Simulation summary

Compound	Space group	System	Theory	Result	measured
Gd2O3	P63/mmc	-	r²SCAN	Voigt–Reuss–Hill shear modulus 54.68 GPa; polycrystalline Young's modulus (Hill) 144.8 GPa; C11 232.4 GPa; C12 140.2 GPa; C13 82.67 GPa; C33 186.4 GPa	Gd2O3 (monoclinic, C2/m): shear modulus = 58 GPa (polycrystal, 293 K, zero porosity, read from graph); Gd2O3 (phase not stated): Young's modulus = 124 GPa (ceramic, containing about 2% Tb, sintered at 1500 C)
orthorhombic Ti2TaAl3	Cmmm, orthorhombic	-	PET-OMat-S (machine-learned potential)	Voigt–Reuss–Hill shear modulus 66.86 GPa; polycrystalline Young's modulus (Hill) 170.4 GPa; Poisson's ratio (Hill) 0.274; speed of sound (longitudinal, polycrystalline) 5.960 km/s; transverse elastic wave velocity in the polycrystal 3.324 km/s; Debye temperature from elastic constants 434.1 K	-
Mn2Ag3Al	P4mm	-	PET-OMat-S (machine-learned potential)	Voigt–Reuss–Hill shear modulus 35.85 GPa; polycrystalline Young's modulus (Hill) 95.01 GPa; C11 145.1 GPa; C12 47.49 GPa; C13 79.90 GPa; C33 111.0 GPa	-
triclinic ZnCu2In2S5	P1, triclinic	-	PET-OMAD-S (machine-learned potential)	Voigt–Reuss–Hill shear modulus 25.40 GPa; polycrystalline Young's modulus (Hill) 68.14 GPa; Poisson's ratio (Hill) 0.341; speed of sound (longitudinal, polycrystalline) 4.723 km/s; transverse elastic wave velocity in the polycrystal 2.319 km/s; Debye temperature from elastic constants 283.4 K	-
cubic BaPbGe2O6	Fm-3m, cubic	same cell size and shape as SrPbGe2O6	r²SCAN	Voigt–Reuss–Hill shear modulus 139.8 GPa; polycrystalline Young's modulus (Hill) 346.9 GPa; C11 354.1 GPa; C12 157.1 GPa; C44 176.8 GPa	-
cubic IrSb	Fm-3m, cubic	-	PET-MAD-S 1.6 (machine-learned potential)	Voigt–Reuss–Hill shear modulus 33.86 GPa; polycrystalline Young's modulus (Hill) 93.44 GPa; total-energy difference E − E_P63/mmc 456.1 meV per atom; Poisson's ratio (Hill) 0.380; speed of sound (longitudinal, polycrystalline) 3.669 km/s; transverse elastic wave velocity in the polycrystal 1.615 km/s	-
tetragonal Zr2MnPt9	P4/mmm, tetragonal	-	SevenNet-l3i5 (machine-learned potential)	Voigt–Reuss–Hill shear modulus 65.53 GPa; polycrystalline Young's modulus (Hill) 178.2 GPa; C11 287.7 GPa; C12 182.6 GPa; C13 173.3 GPa; C33 273.0 GPa	-
monoclinic TaW6	C2/m, monoclinic	-	GFN1-xTB (tight binding)	Voigt–Reuss–Hill shear modulus 153.3 GPa; polycrystalline Young's modulus (Hill) 394.6 GPa; Poisson's ratio (Hill) 0.287; speed of sound (longitudinal, polycrystalline) 5.315 km/s; transverse elastic wave velocity in the polycrystal 2.903 km/s; Debye temperature from elastic constants 376.7 K	-
Hg2Zn3Se3Te2	Cm	-	MACE-MPA-0 (machine-learned potential)	Voigt–Reuss–Hill shear modulus 17.50 GPa; polycrystalline Young's modulus (Hill) 46.33 GPa; Poisson's ratio (Hill) 0.324; speed of sound (longitudinal, polycrystalline) 3.264 km/s; transverse elastic wave velocity in the polycrystal 1.665 km/s; Debye temperature from elastic constants 181.5 K	-
orthorhombic Cu3In2	Cmce, orthorhombic	-	PET-OMAD-S (machine-learned potential)	Voigt–Reuss–Hill shear modulus 29.40 GPa; polycrystalline Young's modulus (Hill) 79.69 GPa; total-energy difference E − E_P-3m1 1.86 meV per atom; Poisson's ratio (Hill) 0.355; speed of sound (longitudinal, polycrystalline) 3.862 km/s; transverse elastic wave velocity in the polycrystal 1.831 km/s	-
CsTiS2	R3m	-	MACE-MPA-0 (machine-learned potential)	Voigt–Reuss–Hill shear modulus 26.08 GPa; polycrystalline Young's modulus (Hill) 66.31 GPa; C11 71.30 GPa; C12 27.25 GPa; C13 33.98 GPa; C33 114.5 GPa	-
rhombohedral HgZn6Se7	R3m, rhombohedral	-	PET-OMat-S (machine-learned potential)	Voigt–Reuss–Hill shear modulus 24.48 GPa; polycrystalline Young's modulus (Hill) 63.66 GPa; C11 90.12 GPa; C12 35.87 GPa; C13 31.46 GPa; C33 101.0 GPa	-
hexagonal Mg2ZnAl	P63/mmc, hexagonal	-	SevenNet-l3i5 (machine-learned potential)	Voigt–Reuss–Hill shear modulus 8.64 GPa; polycrystalline Young's modulus (Hill) 24.29 GPa; C11 65.75 GPa; C12 56.01 GPa; C13 27.39 GPa; C33 49.79 GPa	-
NbAg2	Immm	-	PET-OMat-S (machine-learned potential)	Voigt–Reuss–Hill shear modulus 25.48 GPa; polycrystalline Young's modulus (Hill) 71.70 GPa; Poisson's ratio (Hill) 0.407; speed of sound (longitudinal, polycrystalline) 4.088 km/s; transverse elastic wave velocity in the polycrystal 1.619 km/s; Debye temperature from elastic constants 210.1 K	-
trigonal NaLi2YP2	P-3m1, trigonal	same cell size and shape as NaLi2AcP2	MACE-MPA-0 (machine-learned potential)	Voigt–Reuss–Hill shear modulus 26.05 GPa; polycrystalline Young's modulus (Hill) 55.36 GPa; C11 81.71 GPa; C12 17.96 GPa; C13 4.26 GPa; C33 19.93 GPa	-
monoclinic SrCr2O5	P21/m, monoclinic	-	GGA-PBEsol	Voigt–Reuss–Hill shear modulus 40.39 GPa; polycrystalline Young's modulus (Hill) 101.5 GPa; ω_max(Γ) of the simulation cell 871.1 cm-1; maximum local spin moment 1.483 μ_B; Poisson's ratio (Hill) 0.257; speed of sound (longitudinal, polycrystalline) 5.257 km/s	-